1. wurtzite aluminum nitride, N vacancy next to Al-site Ge (V_N–Ge_Al), charge -3, spin 1/2, about Cs symmetry, nucleus: Al with 3 N at 1.91 to 1.92 Å and 1 Ge at 2.37 Å, 2.37 Å from the atom with the most spin: r2SCAN on HSE06 geometries e²qQ/h of ²⁷Al -4.61 MHz, Voronoi atomic spin population ρ 0.025 electrons
2. wurtzite GaN (P63mc), Pd on Ga's site, charge -1, spin 1, about Cs symmetry, nucleus: N with 3 Ga at 1.87 to 1.91 Å and 1 Pd at 2.15 Å, 2.15 Å from the atom with the most spin, mean of 2 alike: r2SCAN on HSE06 geometries e²Qq/h (¹⁴N) -1.00 MHz, Voronoi atomic spin population ρ 0.123 electrons
3. isolated Ag adatom on siloxane-terminated α-quartz SiO2(0001): r2SCAN+rVV10 (remark: the saddle is unconfirmed) distance to the closest O atom at the transition state for the easiest surface hop 2.93 Å, Δz from the clean surface's topmost atom, at the saddle point of the hop with the lowest activation energy 2.75 Å, Bader partial charge at the lowest-barrier hop's transition state 0.03 e, unsigned Hirshfeld spin moment of the adatom in the transition state for the easiest hop 0.89 Bohr magnetons
4. free-standing 8-cation-layer (11-20) slab of hexagonal P-3m1 La2O3, planes indexed using lattice constants 3.9, 3.9, 6.1 Å, after adsorption of 2 HF on each face of the 41 Å² cell: r2SCAN+rVV10 (remark: not checked against measurements; sensitive to the arrangement of H; the k-mesh can miss a band edge) ionisation energy I (mean of top and bottom faces) 5.21 eV, E_vac − E_CBM averaged over both faces 0.97 eV, theoretical electronic band gap (counting any surface states) 4.23 eV
5. amorphous In-Ga-Zn oxide (In:Ga:Zn = 4:1:1), Zn atom (bonded to 4 O at 1.90 to 2.06 Å), defect-free, quenched sample 5: r2SCAN with semicore states (remark: such values missed their lab check; a learned potential made the glass) electric quadrupole interaction constant C_Q(⁶⁷Zn) -23.1 MHz
6. the second intermediate in the aqueous cleavage of the Si-Si bond of SiF3-SiH2F (a cluster model of silicon) by F⁻, 3 further explicit waters, etchant at 1 mol/L, associative path; at this point: adduct: ωB97M-V/SMD//B3LYP-D4 Wiberg index of the scissile Si–Si bond to the leaving group 0.81, IAO atomic charge at the Si centre 1.67 e, IAO charge on the leaving Si 0.71 e, WBI(Si–O, new bond) 0.34
7. the aqueous cleavage of the Si-Ge bond of Si(OH)F2-GeH3 (a cluster model of SiGe) by HF, 3 further explicit waters, etchant at 1 mol/L, associative path: LC-ωPBE-D3(BJ)/SMD//B3LYP-D4 (remark: this method missed its lab check; the change with temperature is unreliable; ωB97M-V's barriers for Ge and SiGe are far above those from measured etch rates) decadic logarithm of the Eyring–Polanyi rate per bond in s⁻¹ at 80 °C with etchant at 1 mol dm⁻³ -2.6
8. 8-formula-unit SrTiO3 perovskite supercell with 4 Ba substituted for Sr and 4 Zr for Ti, single-domain crystal at 0 K modeled by one zero-stress SQS, strain held fixed, space group P1, pseudocubic lattice constants a ≤ b ≤ c: GGA-PBEsol (remark: the same calculation in r2SCAN+rVV10 missed its lab check; the cell is polar, so this may be a frozen ferroelectric's response; omits the quantum motion that keeps real SrTiO3 non-polar) avg. static dielectric constant κ 68.3, static relative permittivity along the a axis 73.4, b-axis static dielectric constant 73.0, c-axis static κ 58.6
9. organosilicate glass (SiCOH) with CH2 as a quarter of its bridges (modelled as Si32C16O48H32), reaction Si-C + H2S → Si-SH + H-C of one molecule with one Si-C bond, at one 1.87 Å bond picked for a low transition state, with the attacked Si bonded to 2 O and 2 C, and the leaving C to 2 H and 2 Si at angles of 109°, 110° and 111° to the bond, in the product: r2SCAN+rVV10 (remark: the glass is a bond-switching model) Bader effective charge of the Si being attacked 3.00 e, Bader charge on the leaving C atom -0.71 e, partial charge (Bader) on the molecule's S -0.69 e, atoms-in-molecules (AIM) net charge of the transferred hydrogen 0.02 e
10. Pd2Si (P-62m), K migration by the vacancy mechanism, on Pd's site, paired with a vacancy of Pd: r²SCAN Bader charge on K at the saddle point 0.66 e, magnetic moment of K at the transition state 0 Bohr magnetons, transition-state relaxation volume 17.3 Å3, d_min(K-Pd) at the TS 2.80 Å, d_min(K-Si) at the TS 3.05 Å
11. amorphous In-Ga-O with In:Ga = 2:1, O atom (bonded to 3 In and 1 Ga; 3.64 Å from the defect) at an O vacancy (charge +2; the missing O was bonded to 4 In; nearest metals In at 2.2 Å, In at 2.3 Å, In at 2.3 Å, In at 2.5 Å and In at 3.6 Å): LAK on r2SCAN geometries (remark: such values missed their lab check; a learned potential made the glass) NQCC C_Q for ¹⁷O 1.80 MHz
12. amorphous In-Ga-O with In:Ga = 1:1, O atom (bonded to 2 In and 1 Ga at 1.88 to 2.13 Å), pristine, quenched model 7: LAK on r2SCAN geometries (remark: such values missed their lab check; a learned potential made the glass) NQCC C_Q for ¹⁷O 6.04 MHz
13. reaction Rh(Me-amd)(CO)2* + O* → Rh(CH3NC(CH3)NCH2)(CO)2* + OH* on Rh(111) precovered with 10.2 O per nm², 1.57 nm² cell, Me-amd: N,N'-dimethylacetamidinate: harmonic transition-state theory on rev-vdW-DF2 (remark: this method missed its lab check on clean surfaces' barriers; the barrier may be too high, as the path starts above the reactants' lowest state; may be too fast, as any rise to the separated fragments isn't counted) common logarithm of the rate constant of the forward reaction in s⁻¹ per site, at 200 °C and unit coverages 2.6, common logarithm of the rate constant of the forward reaction in s⁻¹ per site, at 300 °C and unit coverages 4.7, common logarithm of the rate constant of the forward reaction in s⁻¹ per site, at 400 °C and unit coverages 6.2
14. amorphous In2O3, In atom (with a share of the trapped electrons; neighbours O at 2.14, 2.16, 2.19, 2.22 and 2.29 Å; nearest metal In at 2.86 Å; 2.12 Å from the defect) at an O vacancy (charge 0; the missing O was bonded to 4 In; nearest metals In at 1.9 Å, In at 2.1 Å, In at 2.3 Å, In at 2.8 Å and In at 3.9 Å): r2SCAN ΔSCF (remark: not checked against measurements; a learned potential made the glass; the structure isn't a minimum in HSE06; it may ionize in a larger cell) In 3d core-level shift (CLS) from the mean In binding energy in the pristine film -0.20 eV
15. C interstitial near the amorphous Al2O3/amorphous InGaZn4O7 interface, 0.1 Å into the amorphous Al2O3 from interface 2, bonded to 2 O + 1 Zn at charge +3, bonded to 1 Ga + 1 O + 1 Zn at charge 0: HSE (remark: one site in one model; one charge is only metastable; includes a wider rearrangement of the stack; the defect moves or rebonds away from this site; this method missed its lab check; includes rebonding) E − E_V of amorphous InGaZn4O7 for the vertical +1 → +2 transition 0.56 eV, relaxation energy after the vertical transition from charge +1 to +2 4.23 eV, ΔQ (+2/+1) 25.2 amu^½ Å
16. interstitial H in amorphous In-W oxide (In:W = 5:1), 165-atom sample no. 3: r2SCAN + transition-state theory (remark: a learned potential made the glass; the activation energy is too high, to judge by measurements on In-Ga-Zn oxides) lg(D / cm² s⁻¹) at 100 °C for q = +1 -17.0, lg(D / cm² s⁻¹) at 200 °C for q = +1 -13.8, lg(D / cm² s⁻¹) at 300 °C for q = +1 -11.7, lg(D / cm² s⁻¹) at 400 °C for q = +1 -10.2